First-principles data

Formula & Symmetry & Theory & Remark & top zone-centre optical mode [1/cm] \\
\hline
Ag1 Mo3 Pt1 W3 & #47 & PET-MAD-S 1.6 (machine-learned potential) & without LO-TO splitting & 220 \\
TaMo5N6 & P-6m2 & PET-OMat-S (machine-learned potential) & without LO-TO splitting & 579 \\